Compound & Case & Theory & Remark & Result \\
\hline
near-interface N vacancy in Al$_{2}$O$_{3}$/GaN(0001) & 1.5 Å into the GaN from its (0001) gallium-face interface with Al$_{2}$O$_{3}$ (interface 1) & DFT-HSE06 & one site in one model; a metastable level; the defect moves or rebonds away from this site; includes a wider rearrangement of the stack; this method missed its lab check & +3/+2 trap level above the GaN valence band edge 2.50 eV \\
N vacancy decorated with 2 H atoms in the interfacial region of Si$_{3}$N$_{4}$ on the polar faces of GaN & 6.0 Å into the GaN from its (000-1) nitrogen-face interface with Si$_{3}$N$_{4}$ (interface 2) & DFT-r2SCAN & one site in one model; one charge is only metastable; the same calculation in HSE06 missed its lab check & +1/0 trap level above the GaN valence band edge 2.73 eV; +1/-1 trap level above the GaN valence band edge 2.57 eV; 0/-1 trap level above the GaN valence band edge 2.40 eV \\
H_i near the SiO$_{2}$/GaN(1-100) interface & depth of 3.5 Å in amorphous SiO$_{2}$ from interface 2, 1 O neighbor(s) in charge state +1, 1 Si neighbor(s) in charge state -1 & TASK & one site in one model; a metastable level in HSE06; the same calculation in HSE06 missed its lab check & 0/-1 trap level above the GaN valence band edge 0.39 eV \\
a Ga vacancy near the interface of HfO2 on GaN(0001) & 6.1 Å into the GaN from interface 1, the Ga face, (0001), of GaN against HfO2, at a site bonded to 4 N & HISS & one site in one model; the defect moves or rebonds away from this site; the same calculation in HSE06 missed its lab check & +3/0 trap level above the GaN valence band edge 1.34 eV \\
interstitial H near the interface of Al2SiO5 on GaN(0001) & 5.1 Å into the GaN from interface 2, the N face, (000-1), of GaN against Al2SiO5, bonded to 1 N at charge +1, bonded to 3 Ga at charge -1 & DFT-HSE06 & one site in one model; this method missed its lab check & +1/-1 trap level above the GaN valence band edge 3.20 eV; E$_{c}$ − E(+1/-1), GaN 0.01 eV; +1/-1 CTL referenced to the VBM of amorphous Al$_{2}$SiO$_{5}$ 4.15 eV; thermodynamic transition level (+1/-1), energy below the conduction band minimum of amorphous Al$_{2}$SiO$_{5}$ 1.57 eV \\